First-principles data

| crystal | symmetry | case | method | remark | result | expt. |
|---|---|---|---|---|---|---|
| ordered In<sub>0.8</sub>Al<sub>0.2</sub>P | R3m | - | DFT (PBE) | doubtful: it includes the strain energy of another functional's geometry | formation enthalpy -0.3 eV/atom | - |
| Al<sub>2</sub>CS | R3m | - | HSE06@PBE | - | theoretical smallest direct gap 2.792 eV | - |
| ZnNiTe2 | P-3m1 | (10-10) surface, 7.3 Å film | PET-OMat-S (machine-learned potential) | - | surface energy 0.2 J/m^2 | - |
| lithium aluminium oxide | P4<sub>1</sub>2<sub>1</sub>2 | - | DFT (PBEsol) | - | a-axis lattice constant 5.173 Å; unit-cell parameter c 6.265 Å; D<sub>calc</sub> 2.612 g/cm^3; nearest-neighbor distance averaged over all atoms 1.807 Å; mean Li–neighbor distance (4 nearest neighbors) 1.993 Å | a = 5.171, c = 6.284 Å (γ), density 2.55 g/cm³ (γ) |
| FeO | P42/mmc | (101) surface, 7.4 Å film | DFT (PBE) | not the ground state | Fermi-level density of states 0.708 states/eV per atom; DOS spin polarization near E<sub>F</sub> -89.14 %; largest atomic spin magnetic moment 2.954 μB | - |
| Sc<sub>6</sub>InN<sub>7</sub> | C2/m | substitutional S impurity at the N site (site 2 of 4), 1 of 14 replaced | r2SCAN+SOC | - | theoretical width of the largest electronic gap close to E<sub>F</sub> 0.867 eV; theoretical electronic gap between occupied and empty levels 0.000 eV | - |
| B3 aluminum monophosphide | - | (110) face, 7.8 Å slab | DFT (PBE) | - | conduction band minimum below the vacuum level 4.3 eV | - |
| Ge<sub>2</sub>SiC | P3m1 | (11-20) face, 8.8 Å slab | DFT-LDA | - | vacuum work function 4.6 eV | - |
| zirconium(IV) telluride | P-3m1 | 2D sheet, number of layers: 3 | PBE+D3(BJ) | - | DOS within ~0.2 eV of E<sub>F</sub> 0.325 states/eV per atom | - |
| In<sub>4</sub>NP<sub>2</sub>Sb | P-4m2 | substitutional Ge impurity at the P site, 1 of 8 replaced | DFT (PBE) | - | ΔE<sub>sub</sub> 0.8 eV | - |
| Mg2Hg2TeSe3 | R3m | P substituting for Se (site 2 of 3), 1 in 12 | DFT (PBEsol) | doubtful: the moment doesn't fit the electron count, so bands are partly filled on this k-mesh | M<sub>tot</sub> per cell 0.542 μB; largest atomic spin magnetic moment 0.059 μB | - |
| 4H hexagonal metallic silver | - | (0001) face, 4.8 Å slab | PW91 | doubtful: it includes the strain energy of another functional's geometry | surface energy 0.7 J/m^2 | Ag (Fm-3m): mean surface energy 1.14 J/m² (crystal-vapor) |